First-principles data

PBEsol gives ordered Ga0.5Al0.5As (P-4m2) (remark: doubtful) an orientationally averaged electronic relative permittivity ε_r,∞ of 11.77. PBE predicts that PbCu2O2 (I4_1/amd) (remark: doubtful) has an orientationally averaged electronic relative permittivity ε_r,∞ of 9.530 and a directionally averaged long-wavelength refractive index of 3.087. PBE predicts that CsTlI2 (P4/mmm) has an orientationally averaged electronic relative permittivity ε_r,∞ of 4.452 and a directionally averaged long-wavelength refractive index of 2.110. PBE+D3(BJ) predicts that Sn4Se5S3 (Cm) (+4.5% uniaxial strain along [001], other dimensions held) (remark: doubtful) has an orientationally averaged electronic relative permittivity ε_r,∞ of 9.516 and a directionally averaged long-wavelength refractive index of 3.085. LDA predicts that α-HgI2 (P42/nmc) (remark: doubtful) has an orientationally averaged electronic relative permittivity ε_r,∞ of 6.705 and a directionally averaged long-wavelength refractive index of 2.589. Experimentally, it has a refractive index of 2.45 (at 589 nm, lower of two listed values). PBEsol predicts that BeCd3S2Se2 (P3m1) (remark: doubtful) has an orientationally averaged electronic relative permittivity ε_r,∞ of 6.684 and a directionally averaged long-wavelength refractive index of 2.585. PBE gives CsBa2AsCl2 (P-6m2) (uniaxial strain ∥ [11-20]: +2.25%) (remark: doubtful) an orientationally averaged electronic relative permittivity ε_r,∞ of 4.701. PBE+D3(BJ) gives ordered Hf0.5Zr0.5S2 (P2/m) ((100) in-plane biaxial strain of +2%, no out-of-plane cell relaxation) (remark: doubtful) an orientationally averaged electronic relative permittivity ε_r,∞ of 8.931 and a directionally averaged long-wavelength refractive index of 2.988.